Simulation summary

Crystal, Space group, System, Functional, Remark, Result
MgZnF4 (100) surface, "P-421m, #113", 9.5 Å film, PBEsol+D3(BJ), doubtful: it includes the strain energy of another functional's geometry, surface energy γ 0.80 J/m^2
Sn4Ge3C, "P-43m, #215", -, r²SCAN, -, volume 25.2 Å³/atom
ZrTiSi2, Pmn21, "(100) surface, 3.7 Å film", GGA-PBEsol, -, surface energy γ 2.14 J/m^2
Mg2CdZn2Te5 (010) surface, "Imm2, #44", 8.9 Å film, r²SCAN, -, surface energy γ 0.32 J/m^2
Ni2AlBi, "Pmn21, #31", -, PET-OMat-S (machine-learned potential), -, frequency of the lowest Γ-point optical mode (negative values denote imaginary frequencies) 80.07 cm⁻¹
CoCdSb4, "P21/c, #14", -, TPSS, -, electronic density of states near the Fermi level (within about 0.4 eV) 0.650 states/eV per atom
Ruddlesden-Popper barium orthoplumbate (001) surface, "I4/mmm, #139", 13.3 Å film, PET-OMAD-S (machine-learned potential), -, surface energy γ 0.60 J/m^2
ScInN2 (110) surface, "P4/mmm, #123", 4.6 Å film, GGA-PBEsol, -, ionisation energy 3.88 eV
Li2TaNbO6, R-3, -, GGA-PBEsol, -, c13 102.1 GPa; c33 283.2 GPa; c44 110.7 GPa; Hill-averaged Poisson ratio 0.224; longitudinal sound speed in the polycrystalline material 6.801 km s⁻¹; polycrystalline transverse sound velocity 4.055 km s⁻¹
WGeSi, I4mm, "(100) surface, 6.5 Å film", GGA-PBEsol, -, work function Φ 4.91 eV
TiGeSi, "F222, #22", -, r²SCAN, -, calculated energy gap 0.00 eV
rubidium graphite (RbC8), "P6/mmm, #191", "(10-10) surface plane, 8.6 Å film", LDA, -, work function Φ 2.83 eV
CoPdSi2 (100) surface, "P21, #4", 9.3 Å film, GGA-PBE, -, nearest-neighbor distance averaged over all atoms 2.376 Å; separation of the film's two opposite outermost atomic planes 7.719 Å; shortest nearest-neighbor distance 2.303 Å
hexagonal cesium magnesium chloride, -, "substitutional barium impurity at the cesium site, 1 in 6", GGA-PBE, "doubtful: the moment doesn't fit the electron count, so bands are partly filled on this k-mesh", total spin magnetic moment of the cell 0.747 Bohr magnetons; highest spin magnetic moment among all atomic sites 0.166 Bohr magnetons
K4ZnP2, "R-3m, #166", "neutral potassium vacancy (10-fold site), 28-atom cell, from the pure elements", PBEsol+D3, doubtful: it includes the strain energy of another functional's geometry, formation enthalpy 2.06 eV
InGa5Al2N8, I-4m2, -, GGA-PBEsol, -, length of lattice vector a 6.406 Å; length of lattice vector c 9.061 Å
Co3Si (0001) surface, "P63/mmc, #194", 3.9 Å film, GGA-PBE, -, work function Φ 4.77 eV
Al4P3Sb, R3m, -, r²SCAN, -, electronic density of states near the Fermi level (within about 0.4 eV) 0.029 states/eV per atom
SiGe, "Pm, #6", "neutral germanium-on-silicon antisite (site 4 of 4), 32-atom cell, Si-rich", GGA-PBEsol, -, formation enthalpy -0.04 eV
SbGaSe2Te, R3m, -, PBE+D3(BJ), -, length of lattice vector a 3.929 Å; length of lattice vector c 28.07 Å; density 6.335 g/cm3; nearest-neighbor distance averaged over all atoms 2.758 Å; avg. interlayer spacing 9.355 Å
AlGaBN3, Pm, -, RPBE, -, calculated energy gap 2.71 eV
NaYBi (100) surface, "I4/mmm, #139", 9.6 Å film, GGA-PBEsol, -, work function Φ 3.33 eV
Li2GaInO4, "C2221, #20", -, SevenNet-l3i5 (machine-learned potential), -, formation energy -1.85 eV/atom
AgAl, "P-6m2, #187", "neutral aluminum vacancy, 36-atom cell", LDA, -, electronic density of states near the Fermi level (within about 0.4 eV) 0.236 states/eV per atom